InSb5Te9 (Cm), atomically thin sheet, thickness 1 layer by HSE06+D3 → energy of cleavage 0.2 J m-2
HgPd5Se (P4/mmm), neutral vacancy on the Hg sublattice (V_Hg), 28 atoms/cell by r²SCAN → mean radial displacement of the defect's first coordination shell (positive outward) -0.051 Å, largest displacement of a host atom 0.058 Å
CoSiZr (001) surface (Pnma), 10.6 Å thick by r²SCAN → γ_surf 2.7 J m-2
O4TiV (010) surface (Imm2), 3.8 Å thick by HSEsol (remark: doubtful) → EA 4.4 eV
Ga4N3As (Cm), Pb substituting for Ga (next to 3 N), 1 in 16 by HSE → density of states N(E) averaged over approximately E_F ± 0.4 eV 0.066 states/eV per atom
AuGa3V12 (Pmmm), neutral Au-on-Ga antisite (Au_Ga) (site 1 of 2), relative to the pure elements, supercell of 32 atoms by PET-OMat-S (machine-learned potential) → E_f 0.3 eV
OPb (001) surface (P212121), 13.0 Å thick by r2SCAN+rVV10 → γ_surf 0.4 J m-2
CdGa6N2P5 (Imm2), close pair by HSE (remark: doubtful: the moment doesn't fit the electron count, so bands are partly filled on this k-mesh) → theoretical ε(lowest unoccupied) − ε(highest occupied) 0.000 eV, total magnetic moment per cell 0.667 Bohr magnetons, max. atomic spin moment m_s 0.092 Bohr magnetons